Hf3Fe8Ga [R3m] by r2SCAN => largest local moment 2.43 μB, μ_0M_s 1.06 T, spin polarization ratio at the Fermi energy (absolute value) 13 %, E(lowest non-FM order) − E(FM) 29 meV per magnetic atom
CoTa2O6 [P42/mnm] by r2SCAN+U => largest local moment 2.63 μB, μ_0M_s 0.00 T, E(lowest non-FM order) − E(FM) -3 meV per magnetic atom
CuZnW2O8 [P-1, No. 2] by r2SCAN (remark: the magnetic order is undecided) => largest local moment 0.70 μB, μ_0M_s 0.09 T, E(lowest non-FM order) − E(FM) -1 meV per magnetic atom
AgCrSnSe2S2 [Imm2, No. 44] by r2SCAN => largest local moment 2.81 μB, μ_0M_s 0.00 T, E(lowest non-FM order) − E(FM) -15 meV per magnetic atom
cubic perovskite rubidium nickel trifluoride by r2SCAN+U => largest local moment 1.75 μB, μ_0M_s 0.00 T, E(lowest non-FM order) − E(FM) -63 meV per magnetic atom; vs observed: RbNiF3 (P63/mmc): saturation magnetisation 0.125 T
Cr4SnS8 [F-43m] by r2SCAN => largest local moment 2.67 μB, μ_0M_s 0.00 T, E(lowest non-FM order) − E(FM) -6 meV per magnetic atom
Gd4O4Se3 [Amm2] by r2SCAN+rVV10 => largest local moment 6.86 μB, μ_0M_s 0.00 T, E(lowest non-FM order) − E(FM) -6 meV per magnetic atom
Tc3Co4Si [I4/mmm] by r2SCAN => largest local moment 1.59 μB, μ_0M_s 0.00 T, spin polarization ratio at the Fermi energy (absolute value) 0.00 %, E(lowest non-FM order) − E(FM) -15 meV per magnetic atom
V3Te2 [I4/mmm, No. 139] by r2SCAN+rVV10 => largest local moment 1.40 μB, μ_0M_s 0.10 T, spin polarization ratio at the Fermi energy (absolute value) 5 %, E(lowest non-FM order) − E(FM) -21 meV per magnetic atom
Mn7F16 [R-3, No. 148] by r2SCAN => largest local moment 4.05 μB, μ_0M_s 0.00 T, E(lowest non-FM order) − E(FM) -7 meV per magnetic atom
ZrTiInN [P-3m1] by HSE06 => largest local moment 0.10 μB, μ_0M_s 0.03 T
Cr2TiO5 [Cmcm, No. 63] by r2SCAN+U => largest local moment 2.40 μB, μ_0M_s 0.79 T, E(lowest non-FM order) − E(FM) 4 meV per magnetic atom
KCu(CO3)F [Pmc21, No. 26] by r2SCAN => largest local moment 0.65 μB, μ_0M_s 0.00 T, E(lowest non-FM order) − E(FM) -64 meV per magnetic atom
Rb3MnH5 [I4/mcm, No. 140] by r2SCAN => largest local moment 3.42 μB, μ_0M_s 0.00 T, E(lowest non-FM order) − E(FM) -13 meV per magnetic atom
gadolinium manganite [Pnma, No. 62] by r2SCAN+U => largest local moment 6.85 μB, μ_0M_s 0.60 T, E(lowest non-FM order) − E(FM) -11 meV per magnetic atom
LiCrTiO4 [Imma] by r2SCAN+U => largest local moment 2.40 μB, μ_0M_s 0.00 T, E(lowest non-FM order) − E(FM) -22 meV per magnetic atom
Gd2MgPtO6 [P21/c, No. 14] by r2SCAN => largest local moment 6.85 μB, μ_0M_s 0.00 T, E(lowest non-FM order) − E(FM) -1 meV per magnetic atom
Tb2Fe3Al [R-3m, No. 166] by r2SCAN (remark: 4f moments left out) => largest local moment 2.56 μB, μ_0M_s 0.00 T, spin polarization ratio at the Fermi energy (absolute value) 0.00 %, E(lowest non-FM order) − E(FM) -105 meV per magnetic atom
BaLa4Cu4FeO13 [P4/m, No. 83] by r2SCAN => largest local moment 3.67 μB, μ_0M_s 0.00 T, spin polarization ratio at the Fermi energy (absolute value) 0.00 %, E(lowest non-FM order) − E(FM) -99 meV per magnetic atom
ferric sulphate [R-3, No. 148] by r2SCAN+U => largest local moment 4.08 μB, μ_0M_s 0.00 T, E(lowest non-FM order) − E(FM) -18 meV per magnetic atom; vs observed: Fe2(SO4)3 (monoclinic, P21/c): ordered moment 4.52 μB (for Fe, 4.2 K, both Fe sites constrained equal, powder neutron diffraction)
GaMo4Te4Se4 [F-43m, No. 216] by r2SCAN (remark: the magnetic order is undecided) => largest local moment 0.20 μB, μ_0M_s 0.04 T, E(lowest non-FM order) − E(FM) 0.0 meV per magnetic atom
Sr2CoScAsO3 [P4/nmm, No. 129] by r2SCAN (remark: the magnetic order is undecided) => largest local moment 0.64 μB, μ_0M_s 0.05 T, spin polarization ratio at the Fermi energy (absolute value) 35 %, E(lowest non-FM order) − E(FM) 0.0 meV per magnetic atom
MnSn2O6 [Pbcn] by r2SCAN (remark: the magnetic order is undecided) => largest local moment 2.48 μB, μ_0M_s 0.36 T, E(lowest non-FM order) − E(FM) -3 meV per magnetic atom
Cs2CrF5 [P4/mmm, No. 123] by r2SCAN => largest local moment 2.38 μB, μ_0M_s 0.00 T, E(lowest non-FM order) − E(FM) -12 meV per magnetic atom